Simulation summary

Crystal; Symmetry; System; Theory; Remark; Result
unsupported (011) nanosheet comprising 8 cationic layers of m-HfO2 (P21/c); -; with 5 H2O taken up on each face per 37 Å² cell; PBEsol on r2SCAN+rVV10 geometries; not checked against measurements; E_form from bulk monoclinic P21/c and free molecular H2O at 0 K -259.0 meV per cation
O on B's site beside Cl on N's site in free-standing monolayer h-BN; -; -; r2SCAN+rVV10; -; thermodynamically stable charge state with the Fermi level at mid-gap 0.00 e
Pt; Fm-3m; suspended 0.64 nm diameter [110]-oriented nanowire, 6 atoms per repeat, 300 K, current along the wire; RPBE on rescaled PBEsol geometries; not checked against measurements; "ballistic conductance 6.30 G₀; ballistic conductance per unit cross-sectional area 1.44 ×10¹⁵ S/m²; (G_bal/A)/(G_bal/A)_bulk 0.718; bulk-normalized conductivity (CRTA, same τ as bulk) 0.659; ratio of majority-spin to total ballistic conductance 48 %"
polar orthorhombic (Pca21) ZrO2 with S on 6.25% of the anion sites; -; stress-free, Zr32O60S4 cell; r2SCAN+rVV10; not checked against measurements; average high-frequency dielectric constant ε∞ 5.54
reaction Ru(PhEt)* + O* → Ru* + cyclo[C(CH2CH3)CH(O)CHCHCHCH]* on Ru(10-15); -; PhEt: ethylbenzene; RPBE//rev-vdW-DF2; "the barrier may be too low, as DFT didn't follow the whole path; a much lower path may exist; only an estimate, as no saddle converged"; ETS − EIS, with the reactants adsorbed separately as the initial state 2.61 eV
tetragonal polymorph of HfO2 (P42/nmc) with 6.25% of its cation sites taken by In and 6.25% by Ta; -; stress-free, one quasi-random Hf28In2Ta2O64 cell; DFT-HSE06; "not checked against measurements; the tetragonal cell is distorted, and is tetragonal only on average"; "minimum pseudocubic lattice parameter 5.069 angstrom; intermediate axis length of the pseudocubic unit cell 5.089 angstrom; longest cell edge in the pseudocubic setting 5.247 angstrom"
cleavage of the bond between Al and the N(CH3)2 ligand in Al(N(CH3)2)Br* yielding AlBr* and N(CH3)2* on Al-terminated γ-TiAl(110); -; -; RPBE//rev-vdW-DF2; this method puts whole depositions too far uphill; reaction energy with each species adsorbed separately 0.41 eV
W; Im-3m; randomly placed interstitial B atoms, 6.0 per 100 lattice sites; r2SCAN on PBEsol geometries; -; "rough proportion of the projected density of states (PDOS) at the Fermi energy due to tungsten 99 %; rough proportion of the projected density of states (PDOS) at the Fermi energy due to boron 1 %"